Calculated properties

GeSnO3 [Pm-3m] was studied in HSEsol, where its calculated Eg equals 2.96 eV.
Within r2SCAN meta-GGA, monoclinic CoNiSi₂ [P2₁, #4] (+3.6% (010) biaxial strain) is found to have a calculated Eg of 0.00 eV.